Computed values

| Compound | Space group | System | Method | Remark | Result |
|---|---|---|---|---|---|
| otherwise H-passivated Si(001)-(2×1) surface | - | band of the antisymmetric Si-C stretch of C bonded to four Si (mixed with the rock of SiH3 bonded to C; the lower in wavenumber of 2 such; 2 modes per cell) at the reacting site after the step Si2H6(g) → SiH3* + SiH3* (at the two atoms of one dimer (bare Si and bare C)), lateral cell size 2.4 nm² | DFT-PBEsol | not checked against measurements; the product may have lower forms; less sure, as it couples to atoms that were held | IR intensity per cell from the dynamic dipole normal to the surface 0.4 km/mol |
| Sr/Nb co-substituted Pca2₁ HfO2 (Sr on 3.12% of cation sites, Nb on 6.25% of cation sites) | - | at zero stress, single quasirandom Hf29Nb2SrO64 supercell without domain walls, tensor axes: 1 long axis, 3 along P (P = 0 in fluorite) | r²SCAN+rVV10 | not checked against measurements | piezoelectric stress coefficient e33 -1.42 C m⁻²; piezoelectric stress coefficient e31 -1.77 C m⁻²; piezoelectric stress coefficient e32 -1.51 C m⁻²; piezoelectric stress coefficient e15 -0.22 C m⁻²; piezoelectric stress coefficient e24 0.72 C m⁻² |
| Ge | Fd-3m | ordered alloy with Zn on 1 of 16 Ge sites, neutral Ge15Zn cell of symmetry F-43m, in tension along [111], other stresses relaxed | DFT-r2SCAN | not checked against measurements; earlier instabilities weren't tested | tensile σ_ideal (first true-stress peak) 14.0 GPa; engineering tensile strain at peak stress 20 %; change in ideal tensile strength relative to the pure host -4.0 % |
| gas-phase dissociation Co(EtCp)(OH) → Co(EtCp) + OH | - | - | ωB97M-V//ωB97X-D3(BJ) | not checked against measurements | BDE at 0 K 4.24 eV |